First-principles data

MoS1.771Se0.229 (space group R3m), random alloy
functional: r2SCAN+rVV10
enthalpy of mixing: 0.7 meV per atom
alloy interaction parameter: 0.011 eV per shared site
theoretical density: 5.15 g/cm³
deviation from Vegard's law, (V − V_Vegard)/V_Vegard: 0.2 %

K₆ZnBi₅ (space group No. 59), (011) surface, outermost layer K, subsurface KBi and K
functional: r2SCAN+rVV10
surface energy per unit area: 0.29 J m-2

AgGaTe2 (space group P-4m2), (001) surface, ending in half a plane of Ag over Te
functional: r2SCAN+rVV10
surface energy per unit area: 0.39 J m-2

Mg2OSe (space group Pmmn), O vacancy
functional: r2SCAN with HSE06 band edges
remark: further charges may be stable
N_unpaired (q = +2): 0.00
N_unpaired (q = +1): 1
N_unpaired (q = 0): 0.00

MgCl2·H2O (space group Pnma), (001) surface, ending in H over O
functional: r2SCAN+rVV10
surface energy per unit area: 0.23 J m-2

AgGeTaO5 (space group C2/c), (110) surface, ending in O over AgGe
functional: r2SCAN
surface energy per unit area: 0.93 J m-2

palladium diphosphide (space group No. 15), selenium on the phosphorus site (Se(P)), at the allowed chemical potentials that minimize its formation energy
functional: r2SCAN with HSE06 band edges
remark: further charges may be stable
formation energy with the Fermi level at midgap: 0.54 eV

MgCd₃Te₄ (space group No. 215), lithium on the cadmium site (Li(Cd)), at the allowed chemical potentials that minimize its formation energy
functional: r2SCAN+rVV10 with HSE06 band edges
remark: further charges may be stable
formation energy with the Fermi level at midgap: 0.24 eV

zinc-blende InP (space group F-43m), Cd on In's site next to O on P's site
functional: HSE06
μ_spin(q = 0): 0 μB

HoCo₂In (space group No. 51), (100) surface, outermost layer half a plane of Co, subsurface HoCoIn
functional: r2SCAN
direction-averaged surface stress (tensile positive): 2.1 N/m

TiCu₄ (space group No. 62), neutral vacant copper site (Va(Cu)), 4c site (0.17, 0.25, 0.7), under Cu-rich conditions
functional: r2SCAN
unrelaxed defect formation energy: 1.27 eV
variation of the total magnetic moment: 0.0 μB

Ti2In2N (space group R-3m), (10-14) surface, ending in TiIn over N
functional: r2SCAN
outward relaxation of surface Ti atoms relative to the slab center: -0.29 Å
outward relaxation of surface In atoms relative to the slab center: 0.14 Å